Calculated properties

formula & symmetry & case & method & remark & result \\
\hline
Ru (ruthenium metal) & P6$_{3}$/mmc & exchange of a host Ru atom with a neighboring Ru vacancy, 2.7 Å jump with fractional vector 1, 1, 0 & r²SCAN & not checked against measurements & migration energy E$_{m}$ 2.36 eV \\
CF$_{4}$ on TiN(111) with the next N layer replaced by a full layer of O & - & coverage 1.08 per nm², intact & vdW-DF2 & not checked against measurements; an idealized termination & E$_{ad}$ (negative values indicate attraction to the surface) -0.20 eV \\